- Y3Pt2Zn [P4/mmm]: r2SCAN meta-GGA (remark: metallic, and in good metals electrons carry most of the heat) bulk over shear modulus 2.44, longitudinal sound speed 4.00 km/s, transverse sound speed 2.06 km/s, mean sound speed 2.31 km/s, Debye temperature 247 K, minimum lattice thermal conductivity 0.58 W/(m K)
- K2SrPuF8 [I-4m2, tetragonal]: r²SCAN+U site moments (Pu) 3.60 μB
- La8CoAl2 [C2/m, monoclinic]: r2SCAN meta-GGA elastic constant (C44) 16.4 GPa, elastic constant (C55) 20.8 GPa, elastic constant (C66) 19.8 GPa, elastic constant (C15) -5.0 GPa, elastic constant (C25) 6.3 GPa, elastic constant (C35) -0.8 GPa
- RbCoFeF6 [P-1, triclinic]: r²SCAN+U shifted to the HSE06 gap calculated onset above band gap 0.08 eV, onset of direct absorption at 10 per μm 4.12 eV, direct absorption at 589 nm 0.00 per μm, efficiency of an ideal solar cell 0.5 μm thick by direct absorption 4.9 %
- BaRu2Ge2 [I4/mmm, tetragonal]: r2SCAN meta-GGA electrons per atom (filled shells, Ge 4p) 2.9, band centre from the Fermi level (filled shells, Ge 4p) -2.96 eV
- ScAu6Si2 [P4/mmm, tetragonal]: r2SCAN meta-GGA interband ε2 (0.5 eV) 101, interband ε2 (0.75 eV) 44, interband ε2 (1 eV) 36, interband ε2 (1.25 eV) 27, interband ε2 (1.5 eV) 21, interband ε2 (2 eV) 16
- ZnMnP2O7 [P2_1/c, monoclinic]: r²SCAN+U elastic constant (C11) 228 GPa, elastic constant (C12) 107 GPa, elastic constant (C13) 77.5 GPa, elastic constant (C22) 213 GPa, elastic constant (C23) 79.4 GPa, elastic constant (C33) 162 GPa
- Pr4Si3S12 [R3c, rhombohedral]: r2SCAN meta-GGA field gradient Vzz (Si) 1.98 ×10²¹ V/m², field gradient's asymmetry (Si) 0.77